* amorphous SiO₂ (OSiMe3: 2.1 nm⁻², OH: 2.1 nm⁻²), C atom (in C5H8O2; bonded to O and 2 C, and to C of the surface) of reacted acetylacetone (enol) (turned into C6H11O2 (with CH3 from the slab, on Si)), coverage = 0.69/nm2: HSE06 ΔSCF on r2SCAN+rVV10 geometries (remark: its lab check passed, but had no case like this; one small patch, and a learned potential made the glass; the surface is metastable, as it has a lower form; other products may be lower) binding energy Eb of the carbon 1s level with respect to the vacuum level of the surface without adsorbates (calibrated to one measured line) 291.58 eV
* bare α-Al2O3(1-102), C atom (bonded to O and 2 C; one of 2 alike) of intact adsorbed acetylacetone (enol), coverage 0.82 per nm²: r2SCAN ΔSCF on r2SCAN+rVV10 geometries (remark: at best metastable, as a reacted form is lower; less sure, as electrons probably drifted into a level that the hole pulls down) binding energy Eb of the carbon 1s level with respect to the vacuum level of the surface without adsorbates (calibrated to one measured line) 293.22 eV
* hydroxylated monoclinic HfO₂(-111) surface (2.3 terminal OH/nm², 2.3 bridging OH/nm²), C atom (bonded to 3 H and N; one of 2 alike) of intact adsorbed SiH3(NMe2), coverage = 0.76/nm2: PBEsol ΔSCF on r2SCAN+rVV10 geometries (remark: its lab check passed, but had no case like this) binding energy Eb of the carbon 1s level with respect to the vacuum level of the surface without adsorbates (calibrated to one measured line) 289.85 eV
* hydroxylated m-ZrO₂(-111) at a bridging OH coverage of 4.5 nm⁻², C atom (bonded to 3 H and C; C-C 1.52 Å) of intact adsorbed GaEt3, coverage = 0.75/nm2: PBEsol ΔSCF on r2SCAN+rVV10 geometries (remark: its lab check passed, but had no case like this; a bond of the surface opens) binding energy Eb of the carbon 1s level with respect to the vacuum level of the surface without adsorbates (calibrated to one measured line) 289.36 eV
* bare Cu(111) slab, C atom (bonded to H and 2 C; one of 2 alike) of intact adsorbed InCp, coverage = 1.14/nm2: RPBE ΔSCF on r2SCAN+rVV10 geometries (remark: its lab check passed, but had no case like this) C 1s core-level binding energy (CLBE, Fermi-level reference, aligned to one measured peak) 284.33 eV
* bare Ir(111) slab, C atom (in a molecule with no bond to the surface; bonded to 3 H and Si; one of 6 alike) of intact adsorbed SiMe3(NHSiMe3), coverage = 0.98/nm2: r2SCAN ΔSCF on r2SCAN+rVV10 geometries (remark: its lab check passed, but had no case like this; at best metastable, as a reacted form is lower; the hole is probably overscreened in this small cell) C 1s core-level binding energy (CLBE, Fermi-level reference, aligned to one measured peak) 283.78 eV